We ran r2SCAN with HSE06 band edges on a native Ag interstitial (Agᵢ) in ZnAgPO₄ in P2₁ and found that its unpaired electrons (charge +1) is 0.00, its unpaired electrons (charge 0) is 1 and its unpaired electrons (charge -1) is 0.00. When Zn-site Mn (Mn_Zn) in spinel In₂ZnO₄ is calculated with r2SCAN with HSE06 band edges (remark: further charges may be stable; Its formation energy is below zero at every Fermi level, so either the crystal takes up this defect in bulk, or a competing phase that would limit it isn't listed), the unpaired electrons (charge +3) is 2, the unpaired electrons (charge +2) is 3, the unpaired electrons (charge +1) is 4 and the unpaired electrons (charge 0) is 5. When a H vacancy (V_H) in C₆H₄CsNO₃ in P2₁/c (Wyckoff 4e, x = 0.43, y = 0.12, z = 0.7) is calculated with r2SCAN+rVV10 with HSE06 band edges, the unpaired electrons (charge +1) is 0.00, the unpaired electrons (charge 0) is 1 and the unpaired electrons (charge -1) is 0.00. We ran r2SCAN+rVV10 with HSE06 band edges on S-site N (N_S) in Ta₂Cu₃Tl₃S₈ in C2 (multiplicity 4, Wyckoff letter c, fractional position 0.17, 1.0, 0.93) (remark: further charges may be stable) and found that its unpaired electrons (charge 0) is 1 and its unpaired electrons (charge -1) is 0.00.